First-principles data

r²SCAN gives CaSr5O6 in C2/m, monoclinic a percentage change in lattice constant a for a volume change of 1% of 0.33, a relative change in lattice constant b (%) for a volume expansion of 1% of 0.34 and a per cent change in c-axis length for a unit-cell volume change of 1 per cent of 0.33.
r²SCAN gives ZrF4 in P-1 a Zr-projected ⟨ωph⟩ of 241 cm⁻¹ and a F-projected ⟨ωph⟩ of 319 cm⁻¹.
r2SCAN + spin-orbit coupling gives electrons in the conduction band of SnICl in Pnma, orthorhombic a S (300 K, doping 1e+18 cm⁻³) of -523 μV K⁻¹, a S (300 K, doping 1e+19 cm⁻³) of -326 μV K⁻¹, a S (300 K, doping 1e+20 cm⁻³) of -143 μV K⁻¹ and a S (300 K, doping 1e+21 cm⁻³) of -47 μV K⁻¹.
r2SCAN + spin-orbit coupling predicts that holes in Mg2SnO4 in Pbam has a peak thermoelectric power factor per relaxation time at room temperature of 22 ×10¹⁰ W/(m K² s), a peak thermoelectric power factor per relaxation time at 600 K of 49 ×10¹⁰ W/(m K² s) and a peak thermoelectric power factor per relaxation time at 900 K of 60 ×10¹⁰ W/(m K² s).
r2SCAN+rVV10 predicts that CuPt-ordered InGaAs2 in R3m has a cell volume per atom of 25 Å³/atom.
HSE06 gives Mn2Na14O9 in P-3, trigonal an ion-clamped dielectric constant of 2.82, a real part of the refractive index of 1.68, a birefringence of 0.000, a R (below Eg) of 0.064 and a clamped-ion polarisability of 31.8 Å³ per formula unit.
r²SCAN gives LiInP2O7 in P21 (at 300 K) a lattice thermal conductivity along the a axis within a single 100 nm grain of 2.1 W m⁻¹ K⁻¹, a single-grain lattice thermal conductivity κl (b axis, 100 nm grain) of 1.9 W m⁻¹ K⁻¹ and a lattice contribution to the thermal conductivity along c within one grain of size 100 nm of 2.0 W m⁻¹ K⁻¹.
r²SCAN predicts that Ga3Li4Si3O12Cl in P-43n, cubic has a frequency of the strongest Raman-active phonon of 552 cm⁻¹, an area fraction of the most intense Raman line in per cent of 67, a Raman scattering efficiency S of the strongest mode of 66 ×10⁻⁹ per cm per sr, a Raman scattering efficiency integrated over the whole spectrum of 98 ×10⁻⁹ per cm per sr and an orientationally averaged clamped-ion permittivity of 2.52.